We ran r2SCAN with half a core hole on an O atom (of a hydroxyl; neighbours Zn at 2.08 Å (which has 4 O), Zn at 2.08 Å (4 O), In at 2.17 Å (6 O); H at 0.987 Å; 0.99 Å from the defect) at interstitial H (charge +1; as a hydroxyl; nearest metals Zn at 2.5 Å, Zn at 2.5 Å, In at 2.6 Å, In at 2.7 Å and In at 2.8 Å) in amorphous 1:3:2 indium-gallium-zinc oxide (spectrum broadened by 1 eV, photon energies calibrated using the experimental ZnO peak) (remark: not checked against measurements; a learned potential made the glass) and found that its peak cross-section of the O K-edge absorption (1st of 2 peaks) is 1.03 Mb and its peak cross-section of the O K-edge absorption (2nd of 2 peaks) is 1.55 Mb.

When an O atom (neighbours Zn at 1.88 Å (which has 4 O), In at 2.08 Å (6 O), Zn at 2.11 Å (5 O), In at 2.40 Å (6 O); 2.57 Å from the defect) at interstitial H (charge -1; as H on metal; nearest metals Zn at 1.8 Å, In at 1.9 Å, In at 2.9 Å, In at 3.3 Å and In at 3.4 Å) in amorphous 10:1:1 indium-gallium-zinc oxide is calculated with r2SCAN ΔSCF (remark: not checked against measurements; a learned potential made the glass; the structure isn't a minimum in HSE06; usually not the lowest form at this charge; without the cell's charged background, about 0.2 eV higher per unit of positive charge), the core-level O 1s binding-energy shift (relative to its element's mean in the defect-free film) is -0.62 eV.

When Sc-doped m-HfO₂ (P21/c), 6.25 cat% Sc, with 1.56% compensating O vacancies (-2% biaxial strain relative to the polar phase's (111) plane, lowest-energy orientation for this phase, one Hf₃₀Sc₂O₆₃ SQS cell) is calculated with r²SCAN (remark: not checked against measurements; the monoclinic phase is strongly distorted), the energy relative to the polar Pca21 film is -10.0 meV per formula unit.

We ran HSE on In replacing P near the interface between pseudomorphic In₀.₅Ga₀.₅As and the InP(001) substrate (5.2 Å into the InP from interface 1, site bonded to 4 In) (remark: one site in one model; this method missed its lab check) and found that its effective correlation energy U (charge 0) is 0.33 eV and its effective correlation energy U (charge -1) is 0.41 eV.

When Cl diffusion along the Σ11 symmetric tilt grain boundary of fcc Ag with boundary plane (113) and tilt axis [1-10] is calculated with GGA-PBEsol (remark: the same calculation in r2SCAN missed its lab check), the migration barrier of the pair of substitutional Cl and a vacancy on Ag sites (along [1-10]) is 0.64 eV, the migration barrier of the pair of substitutional Cl and a vacancy on Ag sites (along [33-2]) is 1.02 eV, the migration barrier of the Cl interstitial or interstitialcy (along [1-10]) is 0.49 eV and the migration barrier of the Cl interstitial or interstitialcy (along [33-2]) is 0.66 eV.

We ran RPBE//rev-vdW-DF2 on the surface reaction CH₂CHCH₂* → CH₂CHCH* + H* over θ-CuAl₂(101) (Al/Cu termination) (remark: not checked against measurements; the surface itself rearranges) and found that its reaction energy (each species adsorbed separately) is 0.34 eV.

We ran r2SCAN+rVV10 on ZrCl4 adsorbed on bare tetragonal W2N(001), of the β-Mo2N type (coverage 0.68 per nm², intact) (remark: the surface is metastable, as it has a lower form) and found that its net Bader charge on the adsorbate is -0.88 e and its work function change on adsorption is -0.01 eV.

We ran PBEsol on r2SCAN geometries on Sb in solid solution in SiTi (Pnma) (rich limits from the elemental reference phases or the onset of spontaneous vacancy formation, neglecting secondary compound phases) (remark: not checked against measurements) and found that its equilibrium activation energy of diffusion as an interstitial, from its most stable site (Ti-rich) is 7.46 eV and its equilibrium activation energy of diffusion as an interstitial, from its most stable site (Si-rich) is 5.75 eV.